{"compound": "HfTi2GeO8", "space_group": "Imm2", "system": "on the lattice of HfSn2GeO8", "method": "HSE06", "calculated band gap [eV]": 2.71}
{"compound": "alpha-quartz silicon(IV) oxide", "space_group": "P3_221", "method": "GW (G₀W₀@PBEsol)", "calculated band gap [eV]": 8.84, "experiment": "band gap 9.0 eV (quartz, approximate)"}
{"compound": "NaMgF3", "space_group": "Pm-3m", "method": "GW (G₀W₀@PBE)", "calculated band gap [eV]": 10.40}
{"compound": "ZnGeO3 (zinc metagermanate)", "space_group": "Ibam", "method": "PBE0@PBE", "calculated band gap [eV]": 4.96}
{"compound": "chalcopyrite copper gallium ditelluride", "space_group": "I-42d", "system": "(001)-plane biaxial strain: -1.6%", "method": "PBE0", "calculated band gap [eV]": 1.75, "experiment": "unstrained CuGaTe2 (chalcopyrite, I-42d): band gap 1.24 eV"}
{"compound": "zinc blende ZnS", "system": "uniaxial strain ∥ [001]: +1.6%", "method": "GW (G₀W₀@PBE)", "calculated band gap [eV]": 3.08, "experiment": "unstrained ZnS (cubic, F-43m): band gap 3.68 eV (298 K)"}
{"compound": "Co2Al5", "space_group": "P6_3/mmc", "method": "LAK", "calculated band gap [eV]": 0.00}
{"compound": "BaCaTi2O6", "space_group": "P4/mmm", "method": "TPSS", "calculated band gap [eV]": 2.09}
{"compound": "HfZr3O8", "space_group": "P-4m2", "system": "-3% biaxial strain in the (001) plane", "method": "PBEsol", "calculated band gap [eV]": 4.22}
{"compound": "In2B2N3P", "space_group": "Cm", "method": "RPBE", "remark": "doubtful: the gap is so narrow that the bands may be crossed or inverted", "calculated band gap [eV]": 0.11}
{"compound": "Sc2GaIn3N6", "space_group": "Cm", "method": "optB88-vdW", "calculated band gap [eV]": 1.10}
{"compound": "HfSi2N4", "space_group": "Pm", "method": "PBE0@PBE", "calculated band gap [eV]": 4.47}
{"compound": "In2AlSb3", "space_group": "P3m1", "system": "+2% strain along [11-20], no Poisson relaxation", "method": "PBE0", "calculated band gap [eV]": 1.56}
{"compound": "dolomite-type SrB2SnO6", "method": "HSE06@PBE", "calculated band gap [eV]": 5.73}
{"compound": "LiLaMo2O8", "space_group": "I-4", "system": "at 4 GPa", "method": "PBEsol+U", "calculated band gap [eV]": 3.35}
{"compound": "ZnPbO2", "space_group": "P4mm", "method": "PBEsol", "calculated band gap [eV]": 1.53}
{"compound": "Pb5C4Ge", "space_group": "R3m", "method": "r2SCAN", "calculated band gap [eV]": 0.00}
{"compound": "Bi2SiWO8", "space_group": "Pm", "method": "LDA", "calculated band gap [eV]": 1.48}
{"compound": "Na2HgI4", "space_group": "I-4", "system": "(001)-plane biaxial strain: +1%", "method": "HSE06@PBE", "calculated band gap [eV]": 3.21}
{"compound": "ZrSi (zirconium monosilicide)", "space_group": "Pm-3m", "method": "rSCAN", "calculated band gap [eV]": 0.00, "experiment": "ZrSi (B27, Pnma): band gap 0 eV (metallic, no gap)"}
{"compound": "TiWO5", "space_group": "I4mm", "system": "at 16 GPa", "method": "LDA", "calculated band gap [eV]": 0.94}
{"compound": "Mo4SSe6Te", "space_group": "Pm", "system": "uniaxial strain ∥ [010]: +4.5%", "method": "HSE06@PBE", "calculated band gap [eV]": 1.02}
{"compound": "InAlPAs", "space_group": "P-4m2", "method": "HSE06", "calculated band gap [eV]": 1.60}
{"compound": "Na5Sb5P6H2", "space_group": "Cm", "method": "HSE06@PBE", "calculated band gap [eV]": 0.80}